DFT results

compound, symmetry, method, remark, energy of mixing from Pt5CdAs and Pt5CdP in the P4/mmm structure [meV/atom]
Pt₁₀Cd₂AsP, I4/mmm, PBEsol, doubtful: it includes the strain energy of another functional's geometry, 5.717